Computed values

the first transition state in the aqueous cleavage of the Cd-Se bond of Cd(OH)(H2O)2-SeH (a cluster model of CdSe) by HBr, 3 further explicit waters, etchant at 1 mol/L, its parts already together, a path on which the metal first binds the new group; at this point: Cd-Br forms
functional: B3LYP-D4/C-PCM
Cd–Se distance to the leaving group: 2.598 angstrom
magnitude of the imaginary vibrational frequency: 52 1/cm
forming Cd–Br bond distance: 3.208 angstrom
bond angle between the attacking and departing groups: 177 °